* interstitial-site O at the 86° asymmetric boundary joining (8 -9 1 5) and (4 -3 -1 -15) grain surfaces in Ru (hcp), site ranked 27 of 143 by stability with a machine-learned interatomic potential (1 = most stable), 0.97 solute atoms/nm²: PBEsol + Landauer transport (remark: the same calculation in r2SCAN missed its lab check on pure metals' clean boundaries) excess specific resistance relative to the clean boundary 0.005 fΩ m², ASR (area-specific resistance) 0.820 fΩ m², mean probability of electron backscattering into the (8 -9 1 5) grain for incidence from that grain 54.3 %, mean probability of electron backscattering into the (4 -3 -1 -15) grain for incidence from that grain 60.2 %, area-normalized Landauer conductance 0.6979 ×10¹⁵ S/m²
* gas-phase dissociative ionization e⁻ + Ru(allyl)Cl(CO)3 → Ru(allyl)(CO)3 + Cl⁺ + 2 e⁻: r²SCAN-D4//ωB97X-D3(BJ) (remark: not checked against measurements) thermochemical threshold at 0 K 16.45 eV
* amorphous Si3N4, surface groups: 4.3 NH2/nm² + 4.3 NH/nm², reaction Ta(NtBu)(NMe2)3 → TaC10H27N4* (in which the surface's N-Si bond parts; Ta(NtBu)(NMe2)3 = (tert-butylimido)tris(dimethylamido)tantalum), 1.16 nm² supercell: HSE06-D3(BJ)//r²SCAN+rVV10 (remark: r2SCAN+rVV10 missed its lab check on barriers; its edge-sharing tetrahedra may be unusually reactive; one patch of a glass that a learned potential made; the slab has a lower form) energy of the transition state with respect to the separated reactants -0.06 eV
* α-quartz SiO2 (P3221), Mg(Si)-Sn(Si) pair, spin state with total moment 1 μB for defect charge +1 and 0 μB for defect charge 0: HISS (remark: it has rearranged away from the named sites; the same atoms are lower as another defect; this method missed its lab check) trap level E_t − E_v (+1/0) 2.18 eV, trap depth E_c − E_t (+1/0) 6.79 eV
* interstitial O in amorphous InGaZnO4, at a site where it rests at charge 0 as a peroxide ion, with O bonded to In at 2.22 Å, and O bonded to Ga at 1.92 Å, Ga at 2.08 Å, In at 2.39 Å: DFT (r2SCAN) (remark: a learned potential made the glass; not checked against measurements, and a related check on crystals missed; a single hole may be bound too weakly; one site in one model; includes a lasting rearrangement of the glass) trap depth E_c − E_t (0/−1) 1.13 eV, trap depth E_c − E_t (−1/−2) 0.99 eV, trap level E_t − E_v (0/−1) 0.41 eV, trap level E_t − E_v (−1/−2) 0.55 eV
* thermal ALD of Ir on Ir(111) from Ir(CH2CHCHCH2)Cp, then N2H4, doses: 10 Pa for 2 s then 100 Pa for 10 s, with 5 s purges: a mean-field microkinetic model on r²SCAN+rVV10//rev-vdW-DF2 (worse than guessing on published processes) (remark: this model missed its lab check; the model has no sink for the precursor's carbon, so any that stays limits growth) T_low of the atomic layer deposition window, scanned from 50 to 400 °C 300 °C
* CH3CHCH2_ads → CH3CCH2_ads + H_ads on silicon-terminated tetragonal WSi2(112): RPBE//rev-vdW-DF2 transition-state energy relative to the adsorbed reactant 1.50 eV, E_a,app (from the gas-phase reactant) 0.93 eV
* Si(100)-(2×1), with one H on each dimer atom, etch step H2O2(g) → H2O (near the surface, with no covalent bond to it) + O (on the site's own Si and its neighbour Si), with the surface's Si-Si (the named bond) parted (the first reaction of H2O2 near the Si-Si dimer bond of (*Ge)(*Si)(*SiH)SiH; Ge in place of one of the site's Si neighbours), 1.18 nm² cell: HSE06-D3(BJ)//r²SCAN+rVV10 with a ωB97M-V cluster correction (remark: not checked against measurements) initial-state adsorption energy E_ads (negative values indicate binding) -0.22 eV, reaction energy relative to the separated reactants -5.52 eV